With ωB97M-V//ωB97X-D3(BJ), we obtain for the gas-phase dissociative ionization e⁻ + ScCl3(PMe3) → ScCl2(PMe3)⁺ + Cl + 2 e⁻ (remark: not checked against measurements) a thermochemical threshold at 0 K of 11.18 eV.
Calculations on the reaction O-H* + MgCp2 → O-Mg(C5H5)* + CpH (first ligand exchange) on hydroxylated α-Al2O3(0001), with 5.1 terminal OH and 5.1 bridging OH per nm² (1.37 nm² cell) with RPBE//r2SCAN+rVV10 (remark: not checked against measurements) yield an E_rxn at the preferred site among those considered (non-interacting reactants to non-interacting products) of -1.42 eV.